Simulation summary

At the r2SCAN meta-GGA level, tetragonal LaMg5Ru2 in P42/ncm shows an E_f of -0.13 eV per atom.
According to r2SCAN meta-GGA, orthorhombic Al9La3Pd2 in Immm has an E_f of -0.63 eV per atom.
At the r²SCAN+rVV10 level, monoclinic Au3Bi4 in C2/m shows an E_f of 0.02 eV per atom.
At the r²SCAN+U level, trigonal F9Mn2Tl3Zn in P-3m1 shows an E_f of -2.51 eV per atom.
According to r2SCAN meta-GGA, tetragonal Cu9GaZn2 in P4/mmm has an E_f of -0.08 eV per atom.
At the r²SCAN+rVV10 level, KNa2CeCl8 in P2/m shows an E_f of -2.01 eV per atom.
According to r2SCAN meta-GGA, orthorhombic MnPt3 in Cmmm has an E_f of -0.46 eV per atom.
According to r2SCAN meta-GGA, monoclinic CoLa4Pd in C2/c has an E_f of -0.27 eV per atom.
At the r2SCAN meta-GGA level, tetragonal Pd4Sn3Y2Zn in P-4m2 shows an E_f of -0.73 eV per atom.
According to r2SCAN meta-GGA, orthorhombic Al5Rh2Y in Immm has an E_f of -0.79 eV per atom.
At the r2SCAN meta-GGA level, orthorhombic Ag2CeF8Sr in Pmmm shows an E_f of -3.11 eV per atom.
According to r2SCAN meta-GGA, Ta4GaAlB2 in P-6m2 has an E_f of -0.53 eV per atom.
At the r2SCAN meta-GGA level, trigonal InO6PuSr in P-31c shows an E_f of -2.40 eV per atom.
According to r2SCAN meta-GGA, tetragonal AlBaSr2 in P4/mmm has an E_f of -0.06 eV per atom.
At the r2SCAN meta-GGA level, tetragonal CoMg2Ni2Zn5 in P4/mbm shows an E_f of -0.13 eV per atom.
At the r²SCAN+rVV10 level, tetragonal AuBr3Fr in I4/mmm shows an E_f of -1.01 eV per atom.
According to r2SCAN meta-GGA, orthorhombic AlGe2La3 in Pnma has an E_f of -0.81 eV per atom.
According to r²SCAN+U, FeTi3Sn2(PO4)6 in P1 has an E_f of -2.58 eV per atom.
At the r2SCAN meta-GGA level, trigonal GdInO4Rb2 in P-3m1 shows an E_f of -2.28 eV per atom.
At the r2SCAN meta-GGA level, tetragonal MgY2 in P4/mmm shows an E_f of -0.06 eV per atom.
According to r2SCAN meta-GGA, monoclinic Al3C3Cr4Ti2 in C2/c has an E_f of -0.39 eV per atom.
At the r2SCAN meta-GGA level, cubic MgNi2Sc in Fm-3m shows an E_f of -0.30 eV per atom.
According to r2SCAN meta-GGA, monoclinic AuNiSr4 in C2/c has an E_f of -0.20 eV per atom.
At the r2SCAN meta-GGA level, orthorhombic GeMn8 in Fmmm shows an E_f of -0.04 eV per atom.